DFT results

Task: estimate the v2-sregTM result for V6Mo (space group C2/m).
Answer: density of electronic states g(E) within roughly 0.2 eV on either side of the Fermi level 1.481 states/eV per atom